Crystal & Symmetry & Method & Inverse range of the screening [Å⁻¹] \\
\hline
pseudobrookite-type TiSc$_{2}$O$_{5}$ & - & a fit to the RPA's screening (on r2SCAN's bands) & 1.38 \\
HgMg$_{2}$Te$_{3}$ & Cc, #9 & a fit to the RPA's screening (on r2SCAN's bands) & 1.09 \\
InAl3N4 & Cm & a fit to the RPA's screening (on r2SCAN's bands) & 1.38 \\
ordered Mg$_{0.5}$Cd$_{0.5}$SiAs$_{2}$ & I$\bar{4}$, #82 & a fit to the RPA's screening (on r2SCAN's bands) & 1.18 \\
Bi$_{3}$TeO$_{9}$B & P6$_{3}$, #173 & a fit to the RPA's screening (on r2SCAN's bands) & 1.33 \\
Hg$_{2}$MgSe$_{3}$ & Imm2, #44 & a fit to the RPA's screening (on r2SCAN's bands) & 1.14 \\
Ga$_{2}$SiS & I$\bar{4}$2d, #122 & a fit to the RPA's screening (on r2SCAN's bands) & 1.21 \\
InGeSe & R-3m & a fit to the RPA's screening (on r2SCAN's bands) & 1.16 \\
Ba2Y2Zn8O13 & Cm & a fit to the RPA's screening (on r2SCAN's bands) & 1.37 \\
AgIn2AsTe2 & I-4m2 & a fit to the RPA's screening (on r2SCAN's bands) & 1.13 \\
CaIn$_{2}$S$_{4}$ (calcium indium sulfide) & Imma, #74 & a fit to the RPA's screening (on r2SCAN's bands) & 1.23 \\
AgPS & Pnma & a fit to the RPA's screening (on r2SCAN's bands) & 1.27 \\
Ca2Mg2P3 & C2/m & a fit to the RPA's screening (on r2SCAN's bands) & 1.21 \\
La$_{2}$C$_{3}$N$_{6}$ & C2/m, #12 & a fit to the RPA's screening (on r2SCAN's bands) & 1.32 \\
GeAs$_{2}$Se$_{4}$ & R$\bar{3}$m, #166 & a fit to the RPA's screening (on r2SCAN's bands) & 1.23 \\
Cu2ZnGeTeS3 & Cm & a fit to the RPA's screening (on r2SCAN's bands) & 1.25 \\
kotoite-type magnesium orthoborate & - & a fit to the RPA's screening (on r2SCAN's bands) & 1.46 \\
In7SbSi8O28 & C2 & a fit to the RPA's screening (on r2SCAN's bands) & 1.39 \\
GaZnAgTe$_{3}$ & Cm, #8 & a fit to the RPA's screening (on r2SCAN's bands) & 1.16 \\
14H-silicon carbide & - & a fit to the RPA's screening (on r2SCAN's bands) & 1.42 \\
arsenopyrite-type RuSbS & - & a fit to the RPA's screening (on r2SCAN's bands) & 1.39 \\
ordered AgGa$_{0.5}$Al$_{0.5}$Te$_{2}$ & I$\bar{4}$, #82 & a fit to the RPA's screening (on r2SCAN's bands) & 1.16 \\
In$_{2}$ZnAg$_{2}$S$_{5}$ & Cm, #8 & a fit to the RPA's screening (on r2SCAN's bands) & 1.23 \\
PbPo (lead polonide) & Fm$\bar{3}$m, #225 & a fit to the RPA's screening (on r2SCAN's bands) & 1.14 \\
altaite (lead(II) telluride) & - & a fit to the RPA's screening (on r2SCAN's bands) & 1.14 \\
Pr$_{2}$Zr$_{2}$O$_{7}$ (praseodymium zirconate) & Fd$\bar{3}$m, #227 & a fit to the RPA's screening (on r2SCAN's bands) & 1.39 \\
CdIn$_{2}$Se$_{4}$ (cadmium indium selenide) & I$\bar{4}$2m, #121 & a fit to the RPA's screening (on r2SCAN's bands) & 1.17 \\
BeCd$_{3}$S$_{4}$ & I$\bar{4}$2m, #121 & a fit to the RPA's screening (on r2SCAN's bands) & 1.26 \\
SnGeS$_{3}$ & P2$_{1}$/c, #14 & a fit to the RPA's screening (on r2SCAN's bands) & 1.21 \\
Ga$_{2}$GeO$_{5}$ & P$\bar{1}$, #2 & a fit to the RPA's screening (on r2SCAN's bands) & 1.45 \\
weberite-type TaLa$_{3}$O$_{7}$ & - & a fit to the RPA's screening (on r2SCAN's bands) & 1.40 \\
GaZnAgSe$_{3}$ & I$\bar{4}$2d, #122 & a fit to the RPA's screening (on r2SCAN's bands) & 1.21 \\